First-principles data

crystal & space group & case & theory & remark & substitutional energy [eV] \\
\hline
MgPd2Ga & Fm-3m, cubic & aluminum at the magnesium position, 1 in 8 & optPBE-vdW & - & -0.05 \\
Ge2N2O & Cm, monoclinic & selenium at the germanium position, 1 in 12 & DFT-PBEsol & doubtful: it relaxed to a cell whose proportions differ from the given one's by over 8% & 4.35 \\
Mg2ZnWO6 & R3, rhombohedral & gold at the magnesium position (site 2 of 2), 1 in 8 & DFT (LDA) & doubtful: it includes the strain energy of another functional's geometry & 7.91 \\
Hf6C5 & R-3m, rhombohedral & titanium at the hafnium position (site 2 of 3), 1 in 18 & DFT-PBEsol & - & 0.02 \\
WMoS2Se2 & Pmn21, orthorhombic & vanadium at the tungsten position, 1 in 4 & DFT-PBEsol & doubtful: it includes the strain energy of another functional's geometry & -0.15 \\
Ba2Ga7Sn & C222 & Cu substituting for Ga (site 3 of 5), 1 in 21 & DFT (r2SCAN) & - & 0.41 \\
K4Cu2SbBi & Amm2, orthorhombic & mercury at the copper position, 1 in 8 & r2SCAN+rVV10+SOC & doubtful: it includes the strain energy of another functional's geometry & -0.09 \\
In6P2As3Sb & P-4m2, tetragonal & selenium at the antimony position, 1 in 4 & hybrid DFT (HSE06) & - & -0.21 \\
Ga4Al3P2As5 & R3m & In substituting for Ga (site 3 of 4), 1 in 12 & r2SCAN+rVV10 & - & 0.39 \\
SrThBr6 & - & iodine at the bromine position (next to 2 Th) in a sheet, 1 in 24 & N12 & doubtful: it includes the strain energy of another functional's geometry & 0.65 \\
Ca2MgCu4Si3 & C222, orthorhombic & titanium at the calcium position, 1 in 6 & PET-OMAD-S (machine-learned potential) & - & 0.83 \\
Au5In6Sb4 & P1, triclinic & cadmium at the indium position (site 5 of 6), 1 in 12 & DFT-PBEsol & - & 0.00 \\
RbK2I3 & Immm, orthorhombic & strontium at the potassium position, 1 in 10 & PET-MAD-S 1.6 (machine-learned potential) & - & -0.46 \\
MgZnSn2As4 & I-4, tetragonal & lead at the tin position (site 1 of 2), 1 in 10 & DFT-PBEsol & - & 0.69 \\
Ca4IrO6 & R-3c, rhombohedral & fluorine at the oxygen position, 1 in 24 & r2SCAN+D3(BJ)-ATM & doubtful: it includes the strain energy of another functional's geometry & -1.15 \\
SnAsTe3 & - & Pb substituting for As in a sheet, 1 in 7 & DFT-PBEsol & - & -0.37 \\
MgYAu2 & P63/mmc & Li substituting for Mg, 1 in 8 & DFT (r2SCAN) & - & 0.21 \\
HfTaSe & P4/nmm, tetragonal & niobium at the tantalum position, 1 in 8 & r2SCAN+D3(BJ)-ATM & - & -0.08 \\
In2Ga4PAs5 & P3m1 & Pb substituting for In (next to 1 As and 3 P), 1 in 8 & r2SCAN+rVV10 & - & 1.64 \\
Pd7GaAs2 & I4/mmm & Pb substituting for Ga, 1 in 5 & DFT (r2SCAN) & - & 0.86 \\
YRu6As4 & P-6m2 & Si substituting for As (9-fold site), 1 in 12 & PET-MAD-S 1.6 (machine-learned potential) & - & -0.91 \\
spinel nickel germanate & - & rhodium at the germanium position, 1 in 4 & hybrid DFT (HSE06) & doubtful: it includes the strain energy of another functional's geometry & 5.38 \\
IrCo2Ga & F-43m & Au substituting for Co (next to 4 Co and 4 Ir), 1 in 16 & DFT (LDA) & doubtful: it includes the strain energy of another functional's geometry & 1.06 \\
PdSn5 & Fmmm, orthorhombic & gold at the palladium position, 1 in 4 & PET-OMat-S (machine-learned potential) & - & 0.61 \\
VIr2Al8 & Immm, orthorhombic & germanium at the aluminum position (next to 7 Al, 3 Ir and 1 V), 1 in 32 & DFT (r2SCAN) & - & 0.91 \\
IrCoPt & I4mm, tetragonal & manganese at the iridium position, 1 in 18 & DFT (r2SCAN) & - & -1.03 \\
TlCuHfSe3 & Cmcm, orthorhombic & zinc at the copper position, 1 in 6 & DFT (r2SCAN) & - & 0.21 \\
Li2O & P42/mnm & P substituting for O, 1 in 8 & DFT (LDA) & - & 6.72 \\
potassium hexaboride & Pm-3m, cubic & chlorine at the boron position, 1 in 24 & DFT-PBEsol & - & 0.85 \\
Cd2Zn2Se3Te & C2, monoclinic & bismuth at the tellurium position, 1 in 4 & PET-OMat-S (machine-learned potential) & - & 1.87 \\
Nb2WTiSi4 & Pmm2, orthorhombic & tantalum at the tungsten position, 1 in 4 & DFT (r2SCAN) & - & -0.64 \\
Y5Al3C4 & P4/mbm & P substituting for C (next to 1 Al), 1 in 16 & PET-MAD-S 1.6 (machine-learned potential) & - & -0.65 \\